Calculated properties

When the (312) surface of Pt2NiAl (I4/mmm) is calculated with r2SCAN+rVV10, the workfunction is 4.81 eV.

We ran DFT (r2SCAN) on K2Si2O5 (Cmme) and found that its rigidity modulus is 20 GPa and its tensile modulus is 53 GPa. Experimentally, K2Si2O5 (amorphous) has a shear modulus of 18 GPa and a Young's modulus of 48.9 GPa.

When SrCa$_2$SiO$_5$ (P2$_1$/c, #14) is calculated with DFT (r2SCAN), the rigidity modulus is 47 GPa and the tensile modulus is 114 GPa.

When the (100) surface of SiO$_2$ (C2/c, #15) is calculated with DFT (r2SCAN), the IP is 7.46 eV. When SiO2 (amorphous) is measured, the ionisation energy is 9.4 eV.

When YB3O6 (Pbcn) is calculated with DFT (r2SCAN), the magnetic moment is 0.00 μB/atom.

When Ti$_{16}$N$_{15}$ (P4/mmm, #123) is calculated with DFT (r2SCAN), the V/N is 9.8 Å³/atom.

When Zn$_5$HfV$_5$BO$_{21}$ (P1, #1) is calculated with r2SCANh, the magnetic moment is 0.00 μB/atom.

When Ca$_3$Al$_2$As$_2$Se$_2$ (R$\bar{3}$m, #166) is calculated with r2SCAN+rVV10, the magnetic moment is 0.00 μB/atom.